orthorhombic Sb2Se3 (space group Pnma), Ni_i center / r2SCAN+rVV10 with HSE06 band edges (remark: a lower state may be missing; less sure for a partly filled d or f shell; a charge may not be stable) / E(2+/+) - E_VBM 0.23 eV / E_CBM - E(2+/+) 1.18 eV
amorphous In-Ga-Zn oxide (In:Ga:Zn = 1:2:1), O atom (of a hydroxyl; neighbours Ga at 1.96 Å (which has 5 O), Zn at 2.06 Å (3 O); H at 0.969 Å; 0.97 Å from the defect) at interstitial H (charge -1; as a hydroxyl; nearest metals Zn at 2.5 Å, Ga at 2.5 Å, Ga at 2.6 Å, Zn at 2.9 Å and Ga at 3.1 Å) / LAK on r2SCAN geometries (remark: such values missed their lab check; a learned potential made the glass; it may ionize in a larger cell; metals trap two of the electrons, and in HSE06 such forms are almost never as stable as charge +1; includes a lasting rearrangement of the glass; the sign means little, as η is near 1) / ¹⁷O C_Q -6.35 MHz / EFG asymmetry parameter η 0.86
low-cristobalite SiO2(101) (single-silanol coverage: 4.9 nm⁻²), band of the antisymmetric deformation of CH3 bonded to Ga (4 modes per cell) at the reacting site after the step Hf-O-H* + GaMe3 → Hf-O-GaMe2* + CH4 (earlier: HfCl4 binds at O-H and loses Cl as HCl, then H2O replaces the grafted group's Cl with OH, releasing HCl (three times)), simulation cell of 1.6 nm² / r2SCAN+rVV10 (remark: not checked against measurements; the product may have lower forms) / IR intensity per cell with the field normal to the surface 1.0 km/mol
otherwise H-saturated Si(001)(2×1), reaction Si4H10(g) → Si2H5* + Si2H5* (dissociative adsorption) at the two atoms of one dimer (bare Si and bare Si), surface supercell of 2.36 nm² / RPBE//r2SCAN+rVV10 (remark: r2SCAN+rVV10 missed its lab check on barriers; a lower path may exist) / activation energy with respect to the adsorbed reactant 0.52 eV / ETS − E(separated reactants) 0.86 eV / maximum uphill energy along the reaction pathway, from any state to any later one 0.86 eV
gallium zinc oxide (amorphous, 1 Ga per 1 Zn), Zn atom (bonded to 4 O; 3.34 Å from the defect) at an O vacancy with one H 2.5 Å away (charge -1; as H on metal; the missing O was bonded to 1 Ga and 2 Zn; the metals nearest to the vacant site are Ga at 1.6 Å, Zn at 1.7 Å, Zn at 2.2 Å, Ga at 2.9 Å and Ga at 3.3 Å) / HSE06 on r2SCAN geometries (remark: such values missed their lab check; a learned potential made the glass; metals trap two of the electrons) / zinc-67 quadrupolar coupling C_Q 21.7 MHz
Al/W co-substituted Pca2₁ HfO2 (Al on 6.25% of cation sites, W on 3.12% of cation sites), no applied stress, one SQS realization with cell contents Hf29Al2WO64 / LDA (remark: not checked against measurements) / a lattice parameter 5.181 Å / b 4.945 Å / c-axis length 4.978 Å
step from cyclo[C(CH2CH3)CH(O)CHCHCH]* and O* (initial state) to cyclo[C(CHCH3)CH(O)CHCHCH]* and OH* (final state) on the Rh(100) facet / optB88-vdW//rev-vdW-DF2 (remark: not checked against measurements) / reaction energy relative to isolated adsorbed species, without coadsorbate interactions -0.15 eV
ZnSe (space group F-43m), in tension along [111], other stresses relaxed / r2SCAN / effective elastic modulus of the slowest sound wave at tensile strain ε = 12.5% 12.8 GPa
hydroxylated monoclinic HfO2(-111), with 2.3 terminal OH, 2.3 bridging OH and 2.3 H2O per nm², recoil ejection of H from the surface, kick along the outward normal to the H atom, which has 1 H-O bond to the surface and is outermost, 1.31 nm² cell at 0 K, one trajectory after a recoil of 5.961 eV / r2SCAN molecular dynamics / ΔE_pot at 1.68 fs 1.73 eV / ΔE_pot at 3.88 fs 3.91 eV / ΔE_pot at 7.79 fs 4.94 eV / ΔE_pot at 14.72 fs 5.24 eV / ΔE_pot at 22.02 fs 5.27 eV / ΔE_pot at 29.37 fs 5.25 eV
one Ru atom adsorbed on the Au(111) slab with an applied equibiaxial tensile strain of 3% / transition-state theory on r2SCAN+rVV10 (remark: not checked against measurements; the adatom is metastable, as it's lower once it enters or rearranges the surface) / jump rate per path along the easiest diffusion direction at 25 °C 3.2e+10 s⁻¹ / jump rate per path along the easiest diffusion direction at 100 °C 7.8e+10 s⁻¹
substitutionally Si-doped MgZnO2 (Pmc21), Si_Mg on 3.12% of the Mg sites, 6.6×10²⁰ cm⁻³, non-SOC calculation, ordered alloy host at its undoped r2SCAN lattice constants, periodic neutral impurity array / LAK on r2SCAN geometries (remark: the same calculation in HSE06 missed its lab check) / ΔEBM (pristine host, rigid-band model, equal electron density) 1.094 eV / electron optical mass (pristine host, rigid-band model, same carrier concentration) 0.505 m₀ / unscreened intraband plasma energy ħω_p of the dopant-free host with the Fermi level rigidly shifted to the same electron density 1.90 eV
clean Ag(111) single-crystal surface, ordered monolayer of the carboxylic acid C7HF5O2 (R-COOH → RCOO* + ½ H2, R = pentafluorophenyl), 3.47 molecules/nm², 2 per cell / r2SCAN+rVV10 on rev-vdW-DF2 geometries (remark: not checked against measurements) / energy of reaction per attached molecule starting from the unfunctionalised substrate and the gas (negative if downhill) -1.03 eV / Φ_bare 4.53 eV
Ni3Si (space group Pm-3m), Sn_Si center / optB86b-vdW on r2SCAN geometries (remark: not checked against measurements) / Sn impurity formation energy, referenced to bulk Sn and bulk Si 1.48 eV
the gas-phase protolysis WO(CH3O)2Cl2 + CH3OH → WO(CH3O)3Cl + HCl / ωB97X-D3(BJ) / d(W–O) of the new bond in the first product 1.88 Å / Mayer bond order of the first product's new tungsten–oxygen bond 1.08 / Hirshfeld atomic charge of tungsten in product 1 0.83 e / H-Cl bond length in the second product (bond formed by the reaction) 1.28 Å / H–Cl Mayer bond order in the second product (new bond) 0.99
Mo_i in amorphous Sc2O3, averaged over the lowest-energy site in each cell / r2SCAN+rVV10 on r2SCAN geometries (remark: not checked against measurements; a learned potential made the glass) / E(6+/5+) - E_VBM 1.14 eV / E(5+/4+) - E_VBM 1.74 eV / E(4+/3+) - E_VBM 2.53 eV / E(3+/0) - E_VBM 3.62 eV
hydroxylated hexagonal La2O3(0001) with a surface OH concentration of 10.0 × 10¹⁴ cm⁻², O atom (in C5H7O2; bonded to C, and to La of the surface) of reacted acetylacetone (enol) (split into C5H7O2 (on La) and H (on O)), coverage 0.83 × 10¹⁴ cm⁻² / PBEsol ΔSCF on r2SCAN+rVV10 geometries (remark: its lab check passed, but had no case like this; one of several forms of this termination; the surface is metastable, as it has a lower form; the substrate's O line converged slowly; other products may be lower; a little less sure, as it converged slowly) / O 1s binding energy shift relative to the substrate peak 2.79 eV